{"compound": "germanium(IV) sulfide", "space_group": "P42/nmc", "system": "two-dimensional (2D) nanosheet, 4 layers thick", "method": "PBE+D3(BJ)", "cleavage energy [J/m^2]": 0.3}